Within rev-vdW-DF2, monoclinic InSe is found to have a theoretical band gap of 0.62 eV. When InSe (γ (InSe-I)) is measured, the band gap is 1.27 eV (298 K).
Within r²SCAN, LaRh2Ge7 (P4mm) is found to have a theoretical band gap of 0.00 eV.
Within HSE, MgBeSe₂ (I4̄2d, no. 122) is found to have a theoretical band gap of 3.65 eV.
Within r²SCAN, P₂O₅ (P321, no. 150) is found to have a theoretical band gap of 5.42 eV. Measurements on P2O5 (amorphous) find an optical gap of 8.6 eV (UV absorption edge).